DFT results

Formula; System; Method; Remark; Result
interstitial Pt in organosilicate glass (SiCOH) with CH2 making up a quarter of the inter-silicon bridges; net charge 0, mean of per-cell minimum-energy sites; r2SCAN; "this method missed its lab check; the glass is a bond-switching model"; nearest-neighbour distance from Pt 2.00 angstrom
gas-phase reaction Ir(hfac)(CO) + H2O → IrH(hfac)(OH)(CO); hfac: hexafluoroacetylacetonate; ωB97M-V//ωB97X-D3(BJ); -; "ratio of the Eckart tunneling-corrected to the uncorrected rate constant for the highest TS at 100 °C 1; ratio of the Eckart tunneling-corrected to the uncorrected rate constant for the highest TS at 200 °C 1; ratio of the Eckart tunneling-corrected to the uncorrected rate constant for the highest TS at 300 °C 1; ratio of the Eckart tunneling-corrected to the uncorrected rate constant for the highest TS at 400 °C 1"
bare tetragonal SrTiO3(001), TiO2-ended; ordered monolayer of the amine C4H11N (R-NH2 → RNH2*, R = butyl); optB88-vdW on rev-vdW-DF2 geometries; "not checked against measurements; a small difference, which magnifies errors"; ΔE per added molecule (3.30 → 4.95 molecules/nm², ΔE < 0 favorable) -1.2 eV
initially bare Nb(110), after adsorbing 6.5 F per nm²; 0.92 nm² cell; r²SCAN+rVV10; this method missed its lab check on level shifts; "φ 4.50 eV; work-function difference, modified minus unmodified surface -0.19 eV"